- GaN(0001) surface precovered with 3/4 ML OH and 1/4 ML H2O atop Ga, with 1.9 HCl per nm² then adsorbed, surface unit cell of 1.05 nm²: r2SCAN+rVV10 (remark: a rebuilt layer, which a real surface needn't reach; the polar slab has an unscreened field; the starting surface has a lower form) shift of the vacuum level from the unmodified surface, relative to the potential deep in the slab 0.43 eV
- O/4H-SiC(11-20) at 29.8 O per nm², starting from the bare surface, surface unit cell of 1.07 nm²: RPBE//r2SCAN+rVV10 (remark: a rebuilt layer, which a real surface needn't reach; r2SCAN+rVV10 missed its lab check on level shifts) shift of the vacuum level from the unmodified surface, relative to the potential deep in the slab 1.33 eV
- fluorinated anatase TiO2(001) carrying 4.7 atop F per square nanometre, after uptake of 0.8 HF per square nanometre, surface unit cell of 1.28 nm²: r2SCAN+rVV10 (remark: a rebuilt layer, which a real surface needn't reach) shift of the vacuum level from the unmodified surface, relative to the potential deep in the slab -0.19 eV
- H-adsorbed GaAs(110) (θ = 13.3 H/nm², initially adsorbate-free surface), surface unit cell of 1.35 nm²: RPBE//r2SCAN+rVV10 (remark: a rebuilt layer, which a real surface needn't reach; r2SCAN+rVV10 missed its lab check on level shifts) shift of the vacuum level from the unmodified surface, relative to the potential deep in the slab -0.44 eV
- OH-terminated a-SiO2 with 1.4 HF/nm² adsorbed (rearranged structure), surface unit cell of 1.45 nm²: HSE06//r2SCAN+rVV10 (remark: a rebuilt layer, which a real surface needn't reach; one patch of a glass that a learned potential made) shift of the vacuum level from the unmodified surface, relative to the potential deep in the slab 0.77 eV
- initially bare tetragonal SrTiO3(001), SrO-ended, after replacing 2.5 O per nm² by 2 Br each, 1.21 nm² cell: rev-vdW-DF2//r2SCAN+rVV10 (remark: a rebuilt layer, which a real surface needn't reach) shift of the vacuum level from the unmodified surface, relative to the potential deep in the slab 3.09 eV
- AlN(0001):F (3 F per 4 top Al) + 1.0 HF nm⁻², surface unit cell of 1.00 nm²: HSE06//r2SCAN+rVV10 (remark: a rebuilt layer, which a real surface needn't reach; the polar slab has an unscreened field) shift of the vacuum level from the unmodified surface, relative to the potential deep in the slab 0.60 eV